Computed values

With DFT-PBEsol, we obtain for V$_\text{Al}^{×}$ (site 2 of 3) in orthorhombic Ni$_{6}$GaAl$_{5}$ in Cmmm (36-atom cell, from the pure elements) a formation energy of 2.59 eV.